Computed values

Crystal, Space group, Theory, Result
ScHf4Co5, "P4/mmm, #123", r²SCAN, Hf–Co nearest-neighbor distance 2.69 Å; Sc–Co nearest-neighbor distance 2.79 Å
Y3Cu2Ga9, Immm, r²SCAN, Cu–Ga nearest-neighbor distance 2.47 Å; Ga–Ga nearest-neighbor distance 2.53 Å; Y–Ga nearest-neighbor distance 3.01 Å